DFT results

Compound & Space group & Functional & Result \\
\hline
KUS2 & #166 & r²SCAN+rVV10 & Fermi-level DOS projected onto U 6d orbitals (per eV per U atom) 0.084; Fermi-level DOS projected onto U 5f orbitals (per eV per U atom) 0.29; Fermi-level DOS projected onto S 3p orbitals (per eV per S atom) 0.027 \\
Sr2RhPt3Ga4 & #115 & r²SCAN & energy width ΔE of the hyperbolic window 0.00 eV; mean ε2 over 800–2500 nm (interband only, no Drude term) 47 \\